gas-phase dissociation AlMe2(AsH3) → AlMe2 + AsH3; B2GP-PLYP-D3(BJ)//ωB97X-D3(BJ) (remark: not checked against measurements); bond cleavage energy at 0 K: 0.31 eV
dissociation of adsorbed AlHCl2 into adsorbed AlCl2 and H on Rh(111); harmonic transition-state theory on r²SCAN+rVV10//rev-vdW-DF2 (remark: the same calculation in rev-vdW-DF2 missed its lab check on barriers; the slab's lower magnetic state isn't used); log10 of the reverse rate constant in s⁻¹ at 300 °C, per site at unit coverages: 13.0; reactive sticking coefficient at 300 °C (log10): 0.0
Cu2O [Pn-3m], C on O's site, with chemical potentials relative to the elements of 0 eV for C and 0 eV for O; r²SCAN with HSE06 band edges (remark: not checked against measurements); E_form at the VBM (q = +2): 3.88 eV; E_form at the VBM (q = +1): 4.26 eV; E_form at the VBM (q = 0): 4.79 eV; E_form at the VBM (q = -1): 6.05 eV; E_form at the VBM (q = -2): 7.99 eV; formation energy for E_F in the middle of the band gap: 4.79 eV
Al(CH3)I2(ads) on Al3Ti(110) with Al termination; optB88-vdW//rev-vdW-DF2 (remark: the same calculation in rev-vdW-DF2 missed its lab check on binding energies; some starts fell apart, so it may be short-lived); harmonic free energy of adsorption at 10 Pa and 200 °C: -0.63 eV; harmonic free energy of adsorption at 10 Pa and 300 °C: -0.36 eV; harmonic free energy of adsorption at 10 Pa and 400 °C: -0.09 eV